When Ge on Al's site in NbAl3 [I4/mmm] (the lowest of the inequivalent sites) is calculated with PBEsol on r2SCAN geometries (remark: not checked against measurements), the heat of solution of germanium (references: bulk Ge and bulk Al) is 0.27 eV.

When the V_N–Ar complex in WN [#221] (Ar neighbors: 4 W + 8 N, incl. vacancy formation energy, μ(Ar) from Ar(g), μ(N) from elemental N) is calculated with r2SCAN (remark: not checked against measurements), the E_sol (no ZPE) is 8.65 eV and the heat of solution with zero-point correction is 8.70 eV.

We ran HSE06 on r2SCAN geometries on an extra Co atom in amorphous La2Hf2O7 (charge +2, Fermi level at mid-gap, mean over cells' lowest sites) (remark: not checked against measurements; a learned potential made the glass; the glass settled further in some cells) and found that its insertion energy relative to an isolated Co atom is -3.72 eV.

When substitutional rhenium on the silicon site (Re_Si) in TiSi2 [#63] (lowest-energy inequivalent site) is calculated with PBEsol on r2SCAN geometries (remark: not checked against measurements), the heat of solution of rhenium (references: bulk Re and bulk Si) is 1.48 eV.